r2SCAN+SOC predicts that the PdMo$_{2}$Hf$_{3}$(0 1 0) surface in #65 (13.7 Å thin film) has a D(E) averaged from about 0.2 eV below to about 0.2 eV above E$_{F}$ of 0.929 states/eV per atom.
LDA gives the (100) surface of TiNi2Al5 in I4/mmm (7.8 Å film) (remark: doubtful: it includes the strain energy of another functional's geometry) a surface energy γ of 2.07 J/m².
SCAN+rVV10 predicts that In$_{3}$Y$_{9}$N$_{2}$ in #164 has a D(E) averaged from about 0.4 eV below to about 0.4 eV above E$_{F}$ of 0.703 states/eV per atom.
HSE06 predicts that ordered ZrSe$_{0.25}$S$_{0.75}$ in #107 (remark: doubtful: it includes the strain energy of another functional's geometry) has an enthalpy of mixing ΔH$_{mix}$ from the P4/nmm end members ZrS and ZrSe of 12.95 meV/atom.